Calculated properties

* β-Si3N4 (space group P63/m), B on Si's site next to C on N's site, on the N site with 3 Si neighbours at a mean 1.73 Å, net spin 1 μB at charge +1 and 0 μB at charge 0: DFT-HSE06 configuration coordinate displacement ΔQ for the +1/0 transition 2.95 amu^½ Å, peak atomic displacement for the +1/0 charge-state pair 0.58 angstrom
* fluorinated m-ZrO2(-111) with 18.0 F/nm², reaction Zr(acac)* + F* + Sn(acac)2(g) → Zr(acac)2* + SnF(acac)(g) at a top Zr atom (originally bonded to 6 F; already out on the surface, 6.4 Å from its lattice site), in a rebuilt form of the surface, 1.33 nm² cell: RPBE//r²SCAN+rVV10 (remark: not checked against measurements; includes a rearrangement of the surface; the last uptake includes an O atom's return to its site; the surface has many rebuilt forms, and lower ones may exist; the surface is metastable, as it has a lower form) energy change on ligand uptake -0.37 eV
* Rh (space group Fm-3m, cubic), randomly distributed substitutional Zn on Rh sites, 5.8 per 100 lattice sites: DFT-PBEsol density of states at the Fermi level 1.2 states/(eV atom)
* Ti2AlC (space group P63/mmc), Cl trapped at a vacancy of Al, Cl next to 6 Ti and 6 Al: DFT-r2SCAN Cl vibrational energy ħω (lowest of three modes, frozen host lattice) 18 meV, second-lowest of the three local vibrational mode energies of Cl (host atoms fixed) 22 meV, highest vibrational mode energy ħω of Cl (host atoms fixed) 22 meV
* interstitial H in the near-interface region of the HfO2/GaN(0001) system, 5.1 Å into the GaN from interface 2, the N face, (000-1), of GaN against HfO2, bonded to 1 N at charge +1, bonded to 3 Ga at charge -1: DFT-HSE06 (remark: one site in one model; one charge is only metastable; this method missed its lab check) trap energy E_T − E_V for the +1/0 transition, with respect to the GaN valence band 4.26 eV, conduction band minimum of GaN minus the (+1/0) charge transition level -1.05 eV, defect level (+1/0) above E_V of a-HfO2 4.89 eV, separation between the amorphous HfO2 conduction-band edge and the +1/0 trap level, E_C − E_t 0.66 eV
* beta-Ga2O3 (space group C2/m, monoclinic), nitrogen at the oxygen position adjacent to germanium at the gallium position, charge +1, spin 1/2, on the Ga site with 4 O at a mean 1.84 Å and the O site with 3 Ga at a mean 1.87 Å, about C1 symmetry, nucleus: O with 3 Ga at 1.85 to 1.95 Å, 2.66 Å from the atom with the most spin: PBEsol on HSE06 geometries a_iso(¹⁷O) -18.7 MHz, axial component of the ¹⁷O hyperfine tensor, (A∥ − A_iso)/2 -16.9 MHz, ¹⁷O quadrupole coupling constant 4.45 MHz, Voronoi spin population of the atom 0.103 electrons
* antipolar orthorhombic (Pbca) HfO2 with La on 9.38% of the cation sites and V on 9.38% of the cation sites, stress-free, one quasi-random Hf26La3V3O64 cell: HSE06 on r²SCAN+rVV10 geometries (remark: not checked against measurements; the polar phase is strongly distorted) highest occupied electronic level measured from that of the polar Pca2_1 structure, with energies lined up at the anions 0.40 eV, anion-aligned conduction band edge, with the polar Pca21 phase's conduction band edge as zero -0.46 eV
* amorphous gallium-zinc oxide (1:1 Ga:Zn), O atom (bonded to 1 Ga and 2 Zn; 2.95 Å from the defect) at an O vacancy (charge 0; the missing O was bonded to 1 Ga and 2 Zn; nearest metals Ga at 1.5 Å, Zn at 1.6 Å, Zn at 1.7 Å, Zn at 3.5 Å and Zn at 3.6 Å): DFT-r2SCAN (remark: not checked against measurements; a learned potential made the glass; with the core hole its sign may differ) O 1s XPS binding energy shift (initial-state approximation) referenced to the mean of all O sites in the defect-free film -0.31 eV, O 1s BE shift (initial state only, same atom, defective minus pristine) 0.06 eV
* amorphous In-Ga-Zn oxide (In:Ga:Zn = 1:1:2), O atom (bonded to 1 In, 1 Ga and 1 Zn; 2.82 Å from the defect) at an O vacancy holding one H (charge +1; as H on metal; the missing O was bonded to 1 Ga and 3 Zn; nearest metals Zn at 1.8 Å, Zn at 1.8 Å, Zn at 2.2 Å, Ga at 2.7 Å and Zn at 3.3 Å): DFT-r2SCAN (remark: such values missed their lab check; a learned potential made the glass) NQCC C_Q for ¹⁷O 3.86 MHz, EFG asymmetry parameter η 0.53
* nickel silicide (Ni2Si) (space group Pnma, orthorhombic), vacancy-mediated migration of niobium, on Ni's site, paired with a vacancy of Ni, axes b < a < c: DFT-r2SCAN Q_B(Nb, TS) from Bader charge analysis 0.99 e, magnetic moment of Nb at the transition state 0 Bohr magnetons, defect relaxation volume in the saddle-point configuration 9.5 Å³, nearest niobium-silicon distance at the transition state 2.48 angstrom, nearest niobium-nickel distance at the transition state 2.54 angstrom
* otherwise hydrogen-terminated Si(110) surface, band of the antisymmetric B-Cl stretch of Cl bonded to B (one mode per cell) at the reacting site after the step BCl3(g) → BCl2* + Cl* (at two bonded surface atoms (bare Si and bare Si)), 1.3 nm² cell: rev-vdW-DF2 (remark: not checked against measurements; the product may have lower forms) infrared band strength per cell for out-of-plane polarisation 1.0 km/mol
* bare bixbyite In2O3(111), F atom (in FXe; bonded to Xe) of reacted XeF2 (split into FXe (on O) and F (on In)), coverage 0.56 per nm²: HSE06 ΔSCF on r²SCAN+rVV10 geometries (remark: not checked against measurements; other products may be lower; less sure, as electrons probably drifted into a level that the hole pulls down; a charge-transfer final state, so the main line may lie higher) ΔBE(F 1s) vs. F bonded to Xe in XeF2(g) -2.53 eV
* α-quartz SiO2(10-10) with 7.6 vicinal silanols per nm², after replacing 5.3 OH per nm² by Cl, 1.31 nm² cell: r²SCAN+rVV10 highest occupied state of the slab's upper half relative to the vacuum level -8.18 eV, lowest unoccupied eigenvalue of the upper half of the slab, aligned to the vacuum level -1.41 eV
* tungsten nitride (WN) (space group Pm-3m, cubic), V_N–Ar complex: DFT-r2SCAN (remark: not checked against measurements; the lowest interstitial has a host atom off its site, which may take a high barrier to reach; in the undisturbed crystal it would dissolve less, bind to vacancies much more strongly and perhaps move faster; the small cell strains the interstitial, raising its energy) log₁₀(N_vac/N_host) for a trapped Ar fraction of 0.5 at T = 100 °C -47.7, log₁₀(N_vac/N_host) for a trapped Ar fraction of 0.5 at T = 400 °C -26.1, log₁₀(N_vac/N_host) for a trapped Ar fraction of 0.5 at T = 800 °C -16.2
* tantalum aluminum carbide (Ta2AlC) (space group P63/mmc, hexagonal), vacancy-mediated migration of hafnium, starting from Hf on Al's site and a vacancy of Al, whose lowest pair has Hf moved to Ta's site: PBEsol on r²SCAN geometries (remark: the same calculation in r2SCAN missed its lab check; diffusion in real samples may be far faster) diffusion activation energy at the equilibrium vacancy concentration, bulk Al reference 4.13 eV
* wet-etch step in which aqueous HF2⁻ breaks the Sn-O bond of the SnO2 cluster model Sn(OH)F2-OSn(OH)3, 3 further explicit waters, etchant at 1 mol/L, a path on which the metal first binds the new group: ωB97M-V/SMD//B3LYP-D4 (remark: this method missed its lab check; the metal has fewer neighbors than in many solids, so may react far more easily than its film; the metal may hold too few waters; ωB97M-V's barriers on metals are below measured ones; forms with a further bridge, which can be much lower, were left out) gas-phase electronic energy term in the Gibbs free energy barrier ΔG‡ at 25 °C 90.4 kJ/mol, implicit solvation contribution to the free energy barrier at 25 °C -12.9 kJ/mol, zero-point energy contribution to the Gibbs free energy of activation at 25 °C -1.2 kJ/mol, thermal enthalpy correction to ΔG‡ (excluding ZPE) at 25 °C -1.5 kJ/mol, entropic contribution (−TΔS‡) to the Gibbs free energy of activation at 25 °C 3.5 kJ/mol
* rhombohedral BaTiO3 (space group R3m), Ag on Ba's site: DD-RSH-CAM (remark: a further charge may be stable; this method missed its lab check) upper limit of the stable charge-state range 1 e, lowest value of q among the stable charge states -1 e
* TS3 (Hf(OH)3-OHf(OH)3 + H3PO4, Hf–O cleavage path, HfO2 cluster model, aq.), 2 further explicit waters, etchant at 1 mol/L, a path on which the metal first binds the new group; at this point: H transfer: ωB97M-V/SMD//B3LYP-D4 Hf–O(leaving group) Wiberg bond index 0.52, q_IAO(central Hf) 1.72 e, IAO charge on the leaving O -0.83 e
* clean InAs(110), reaction SbH3(g) → SbH2* + H* (dissociative adsorption; SbH2 goes to the In atom and H to the As atom) at two bonded surface atoms (bare In and bare As), 1.57 nm² cell: transition-state theory on ωB97M-V//r²SCAN+rVV10 (remark: r2SCAN+rVV10 missed its lab check on barriers) log10 of the reaction rate per free site in s⁻¹ from the gas at 1 Torr and 400 °C -2.8, log10 of the reaction rate per free site in s⁻¹ from the gas at 1 Torr and 550 °C -1.8, log10 of the reaction rate per free site in s⁻¹ from the gas at 1 Torr and 700 °C -1.0, common logarithm of the rate constant in s⁻¹ for the adsorbed reactant to cross the barrier at 400 °C 3.0, common logarithm of the rate constant in s⁻¹ for the adsorbed reactant to cross the barrier at 550 °C 4.8, common logarithm of the rate constant in s⁻¹ for the adsorbed reactant to cross the barrier at 700 °C 6.0
* m-ZrO2, interstitial hydrogen adjacent to lanthanum at the zirconium position, charge +1, spin 1/2, about C1 symmetry, nucleus: O with 3 Zr at 2.15 to 2.25 Å and 1 La at 2.41 Å, 4.48 Å from the atom with the most spin: r²SCAN on HSE06 geometries (remark: a lower, rearranged state exists) ¹⁷O quadrupole coupling constant 0.78 MHz, Voronoi spin population of the atom 0.018 electrons
* Ru (space group P63/mmc, hexagonal), (0001) cleavage with Cu replacing Ru atoms at the fracture plane, 5.26 Cu per nm² or 1 per 3 primitive cells of the plane, neutral cell, cut between atomic planes 2.13 Å apart: DFT-r2SCAN cleavage stress σ at an opening of 0.25 Å (unrelaxed) 28.8 GPa, cleavage stress σ at an opening of 0.45 Å (unrelaxed) 35.3 GPa, cleavage stress σ at an opening of 0.52 Å (unrelaxed) 35.7 GPa, cleavage stress σ at an opening of 0.65 Å (unrelaxed) 34.8 GPa, cleavage stress σ at an opening of 0.9 Å (unrelaxed) 30.1 GPa, cleavage stress σ at an opening of 1.4 Å (unrelaxed) 18.2 GPa
* amorphous In-Ga-Zn oxide (In:Ga:Zn = 2:1:3), Zn atom (bonded to 5 O; 2.41 Å from the defect) at interstitial H (charge +1; as a hydroxyl; nearest metals Zn at 2.2 Å, Zn at 2.4 Å, Zn at 2.4 Å, Zn at 2.5 Å and Zn at 3.2 Å): DFT-r2SCAN (remark: not checked against measurements; a learned potential made the glass; includes a lasting rearrangement of the glass; without the cell's charged background, about 0.2 eV higher per unit of positive charge; with the core hole its sign may differ) Zn 1s XPS binding energy shift (initial-state approximation) referenced to the mean of all Zn sites in the defect-free film -0.24 eV, Zn 1s BE shift (initial state only, same atom, defective minus pristine) 0.21 eV
* Al3Sc (space group Pm-3m), L12 structure, in tension along [210], other stresses relaxed: DFT-r2SCAN minimum phonon frequency over q-points commensurate with a small supercell at a tensile strain of 15% (excluding acoustic modes at Γ, imaginary given as negative) 0.43 THz
* amorphous In-Ga oxide (In:Ga = 1:1), O atom (bonded to 3 In; 3.35 Å from the defect) at interstitial H (charge +1; as a hydroxyl; nearest metals In at 2.6 Å, In at 2.6 Å, In at 3.0 Å, In at 3.4 Å and In at 3.4 Å): DFT-r2SCAN (remark: such values missed their lab check; a learned potential made the glass) NQCC C_Q for ¹⁷O 5.42 MHz, EFG asymmetry parameter η 0.19